polar o-ZrO<sub>2</sub> with 6.25% of the cations replaced by Ba and 3.12% of the O sites left vacant as compensation, clamped to the polar phase's (111) plane at -2% biaxial strain, in its own lowest orientation, one quasi-random Zr30Ba2O62 cell
functional: LDA
remark: not checked against measurements
film energy relative to the polar orthorhombic phase (Pca2_1) film: 0.0 meV per formula unit

P42/nmc Hf<sub>0.5</sub>Zr<sub>0.5</sub>O<sub>2</sub> containing 1.56% uncompensated V_O per O site, clamped to the polar phase's (111) plane at +2% biaxial strain, in its own lowest orientation, one quasi-random Hf16Zr16O63 cell
functional: PBEsol
remark: the same calculation in r2SCAN+rVV10 missed its lab check; the tetragonal cell is distorted, and is tetragonal only on average
film energy relative to the polar orthorhombic phase (Pca2_1) film: 28.2 meV per formula unit

Zn-doped antipolar orthorhombic Pbca ZrO<sub>2</sub> with 3.12% Zn on the cation sites and 1.56% charge-compensating O vacancies on the O sites, clamped to the polar phase's (001) plane at 0% biaxial strain, in its own lowest orientation, one quasi-random Zr31ZnO63 cell
functional: LDA
remark: not checked against measurements
film energy relative to the polar orthorhombic phase (Pca2_1) film: -8.2 meV per formula unit

HfO<sub>2</sub>:Er (6.25 cat%) in the monoclinic P21/c phase with compensating V_O on 1.56% of sites, clamped to the polar phase's (001) plane at +2% biaxial strain, in its own lowest orientation, one quasi-random Hf30Er2O63 cell
functional: PBEsol
remark: not checked against measurements
film energy relative to the polar orthorhombic phase (Pca2_1) film: -83.2 meV per formula unit

t-phase HfO<sub>2</sub> (P42/nmc) with 12.5% Y (cation-site basis) and 3.12% compensating O vacancies (O-site basis), clamped to the polar phase's (111) plane at -2% biaxial strain, in its own lowest orientation, one quasi-random Hf28Y4O62 cell
functional: r2SCAN
remark: the same calculation in r2SCAN+rVV10 missed its lab check; the tetragonal cell is distorted, and is tetragonal only on average
film energy relative to the polar orthorhombic phase (Pca2_1) film: -13.7 meV per formula unit

defective monoclinic HfO<sub>2</sub> (P21/c) containing non-charge-compensated O vacancies, 3.12% of O sites, clamped to the polar phase's (001) plane at -2% biaxial strain, in its own lowest orientation, Hf32O62 cell
functional: PBEsol
remark: not checked against measurements
film energy relative to the polar orthorhombic phase (Pca2_1) film: -43.6 meV per formula unit

Hf<sub>0.5</sub>Zr<sub>0.5</sub>O<sub>2</sub>:Be (3.12 cat%) in the monoclinic P21/c phase with compensating V_O on 1.56% of sites, clamped to the polar phase's (001) plane at +2% biaxial strain, in its own lowest orientation, one quasi-random Zr16Hf15BeO63 cell
functional: PBEsol
remark: not checked against measurements
film energy relative to the polar orthorhombic phase (Pca2_1) film: -86.1 meV per formula unit

polar orthorhombic (Pca21) ZrO2 with La on 6.25% of the cation sites and compensating vacancies on 1.56% of the O sites, clamped to the polar phase's (001) plane at +3% biaxial strain, in its own lowest orientation, one quasi-random Zr30La2O63 cell
functional: HSE06 on r2SCAN+rVV10 geometries
remark: not checked against measurements
film energy relative to the polar orthorhombic phase (Pca2_1) film: -24.0 meV per formula unit

antipolar o-phase of ZrO<sub>2</sub> with space group P 2_1/b 2_1/c 2_1/a (Pbca), clamped to the polar phase's (101) plane at +2% biaxial strain, in its own lowest orientation
functional: LDA
remark: not checked against measurements
film energy relative to the polar orthorhombic phase (Pca2_1) film: -5.2 meV per formula unit

antipolar orthorhombic Pbca ZrO<sub>2</sub> with an uncompensated oxygen-vacancy concentration of 3.12% of O sites, clamped to the polar phase's (111) plane at 0% biaxial strain, in its own lowest orientation, Zr32O62 cell
functional: r2SCAN
remark: not checked against measurements
film energy relative to the polar orthorhombic phase (Pca2_1) film: -11.8 meV per formula unit

monoclinic (P21/c) Hf0.5Zr0.5O2 with Sr on 3.12% of the cation sites and compensating vacancies on 1.56% of the O sites, clamped to the polar phase's (111) plane at 0% biaxial strain, in its own lowest orientation, one quasi-random Zr16Hf15SrO63 cell
functional: HSE06 on r2SCAN+rVV10 geometries
remark: not checked against measurements; the monoclinic phase is strongly distorted
film energy relative to the polar orthorhombic phase (Pca2_1) film: 21.1 meV per formula unit

polar orthorhombic (Pca21) Hf0.5Zr0.5O2 with Y on 6.25% of the cation sites and Ta on 6.25% of the cation sites, clamped to the polar phase's (001) plane at 0% biaxial strain, in its own lowest orientation, one quasi-random Hf14Zr14Y2Ta2O64 cell
functional: LDA
remark: not checked against measurements
film energy relative to the polar orthorhombic phase (Pca2_1) film: 0.0 meV per formula unit

polar o-HfO<sub>2</sub> with 12.5% of the cations replaced by Gd and 3.12% of the O sites left vacant as compensation, clamped to the polar phase's (001) plane at -2% biaxial strain, in its own lowest orientation, one quasi-random Hf28Gd4O62 cell
functional: HSE06 on r2SCAN+rVV10 geometries
remark: not checked against measurements
film energy relative to the polar orthorhombic phase (Pca2_1) film: -31.9 meV per formula unit

polar o-ZrO<sub>2</sub> with 6.25% of the cations replaced by Mg and 3.12% of the O sites left vacant as compensation, clamped to the polar phase's (001) plane at 0% biaxial strain, in its own lowest orientation, one quasi-random Zr30Mg2O62 cell
functional: PBEsol
remark: not checked against measurements; the polar phase is strongly distorted; the best-oriented polar phase is strongly distorted
film energy relative to the polar orthorhombic phase (Pca2_1) film: -2.1 meV per formula unit

polar o-ZrO<sub>2</sub> with 6.25% of the cations replaced by Er and 1.56% of the O sites left vacant as compensation, clamped to the polar phase's (111) plane at +2% biaxial strain, in its own lowest orientation, one quasi-random Zr30Er2O63 cell
functional: PBEsol
remark: not checked against measurements
film energy relative to the polar orthorhombic phase (Pca2_1) film: 0.0 meV per formula unit

monoclinic (P21/c) ZrO2 with Be on 3.12% of the cation sites and compensating vacancies on 1.56% of the O sites, clamped to the polar phase's (001) plane at 0% biaxial strain, in its own lowest orientation, one quasi-random Zr31BeO63 cell
functional: HSE06 on r2SCAN+rVV10 geometries
remark: not checked against measurements
film energy relative to the polar orthorhombic phase (Pca2_1) film: -60.1 meV per formula unit

P21/c Hf<sub>0.5</sub>Zr<sub>0.5</sub>O<sub>2</sub> with 6.25% of the cations replaced by Al and 6.25% by Ta, clamped to the polar phase's (001) plane at -2% biaxial strain, in its own lowest orientation, one quasi-random Hf14Zr14Al2Ta2O64 cell
functional: PBEsol
remark: not checked against measurements
film energy relative to the polar orthorhombic phase (Pca2_1) film: -49.1 meV per formula unit

Ce-alloyed polar Pca2₁ HfO<sub>2</sub> with Ce on 6.25% of cation sites, clamped to the polar phase's (001) plane at +3% biaxial strain, in its own lowest orientation, one quasi-random Hf30Ce2O64 cell
functional: HSE06 on r2SCAN+rVV10 geometries
remark: not checked against measurements
film energy relative to the polar orthorhombic phase (Pca2_1) film: -20.7 meV per formula unit

Hf<sub>0.5</sub>Zr<sub>0.5</sub>O<sub>2</sub> in the antipolar Pbca structure, dual-substituted on the cation sublattice with 6.25% La and 6.25% Ta, clamped to the polar phase's (001) plane at 0% biaxial strain, in its own lowest orientation, one quasi-random Hf14Zr14La2Ta2O64 cell
functional: LDA
remark: not checked against measurements
film energy relative to the polar orthorhombic phase (Pca2_1) film: -14.4 meV per formula unit

Sc-doped antipolar orthorhombic Pbca HfO<sub>2</sub> with 12.5% Sc on the cation sites and 3.12% charge-compensating O vacancies on the O sites, clamped to the polar phase's (001) plane at 0% biaxial strain, in its own lowest orientation, one quasi-random Hf28Sc4O62 cell
functional: HSE06 on r2SCAN+rVV10 geometries
remark: not checked against measurements
film energy relative to the polar orthorhombic phase (Pca2_1) film: -5.4 meV per formula unit

antipolar orthorhombic (Pbca) Hf0.5Zr0.5O2 with Ti on 12.5% of the cation sites, clamped to the polar phase's (001) plane at -2% biaxial strain, in its own lowest orientation, one quasi-random Hf14Zr14Ti4O64 cell
functional: PBEsol
remark: not checked against measurements
film energy relative to the polar orthorhombic phase (Pca2_1) film: -31.1 meV per formula unit

polar o-phase of Hf<sub>0.5</sub>Zr<sub>0.5</sub>O<sub>2</sub> (Pca2₁), clamped to the polar phase's (011) plane at -2% biaxial strain, in its own lowest orientation, one quasi-random Hf16Zr16O64 cell
functional: r2SCAN
remark: not checked against measurements
film energy relative to the polar orthorhombic phase (Pca2_1) film: 0.0 meV per formula unit

polar o-ZrO<sub>2</sub> with 12.5% of the cations replaced by Sc and 3.12% of the O sites left vacant as compensation, clamped to the polar phase's (001) plane at -2% biaxial strain, in its own lowest orientation, one quasi-random Zr28Sc4O62 cell
functional: r2SCAN
remark: not checked against measurements; the polar phase is strongly distorted
film energy relative to the polar orthorhombic phase (Pca2_1) film: -23.5 meV per formula unit

ZrO<sub>2</sub> + 12.5 at.% Ce (cation basis), orthorhombic Pbca, antipolar, clamped to the polar phase's (001) plane at -2% biaxial strain, in its own lowest orientation, one quasi-random Zr28Ce4O64 cell
functional: r2SCAN
remark: not checked against measurements
film energy relative to the polar orthorhombic phase (Pca2_1) film: -27.8 meV per formula unit